Compound, Symmetry, Case, Method, Remark, Electron affinity [eV]
Hf₃TiS₃Se₅, No. 6, "atomically thin sheet, 2 layers", HISS, -, 5.16
CuGaSTe, Cc, "(010) surface, 8.0 Å film", hybrid DFT (HSE06), -, 3.39
Bi2SeO6, Ccce, "(110) surface, 10.7 Å film", DFT-LDA, -, 4.29
Ca₂CdI₆, No. 162, "atomically thin sheet, 4 layers", HSE06+D3, doubtful: the cell may not be fully relaxed, 3.61
InAl₃As₃Sb (010) surface, No. 8, 6.3 Å film, DFT (r2SCAN), -, 4.80
CrClBr₂, No. 12, "atomically thin sheet, 1 layer", r2SCAN+rVV10, -, 4.85
RbBiF₆ (11-20) surface, No. 148, 7.8 Å film, DFT (PBEsol), -, 6.50
KSrSb (11-20) surface, No. 194, 11.5 Å film, WC, -, 2.58